First-principles data

Te (Pm$\bar{3}$m, cubic), (111) surface, 9.1 Å thick film
functional: LDA
remark: doubtful
density of electronic states g(E) within roughly 0.2 eV on either side of the Fermi level: 0.686 states/eV per atom

Sc$_6$MoAs$_2$ (P$\bar{6}$2m, hexagonal), Lu-for-Sc substitution (12-fold site), site fraction 1/18
functional: SevenNet-l3i5 (machine-learned potential)
ΔE$_{sub}$: 0.3 eV

khatyrkite (Al$_2$Cu), neutral missing Cu atom, 24-atom simulation cell, Al-rich chemical potentials
functional: PBEsol
defect formation energy: 0.6 eV

W$_2$S$_3$Se (Pc, monoclinic)
functional: HSE06+D3
volume per atom: 19 Å^3/atom

TiAu$_2$Cu (P4/mmm, tetragonal), Hg-for-Au substitution, site fraction 1/16
functional: HSE06
ΔE$_{sub}$: 0.5 eV

pyrite-type GeN2 (Pa-3), (001) surface, 4.7 Å film
functional: rev-vdW-DF2
VBM depth below vacuum: 5.4 eV

TaNb$_4$Fe (C2/m, monoclinic)
functional: HSE12s
density of electronic states g(E) within roughly 0.4 eV on either side of the Fermi level: 0.849 states/eV per atom
degree of spin polarisation around E$_F$: -1.73 %
highest spin magnetic moment among all atomic sites: 3.433 μB

Ag$_{19}$AuSn$_8$ (P1, triclinic)
functional: r²SCAN
density of electronic states g(E) within roughly 0.4 eV on either side of the Fermi level: 0.295 states/eV per atom